IrO2 [#136], H bound to the O vacancy, H coordinated by 3 Ir and 1 O; r2SCAN+rVV10 on rescaled r2SCAN geometries (remark: not checked against measurements); vacancy trapping energy of interstitial hydrogen neglecting zero-point energy (positive when trapping is favorable): 0.83 eV; H–vacancy binding energy (relative to interstitial H, positive for attraction, with r2SCAN ZPE correction): 0.99 eV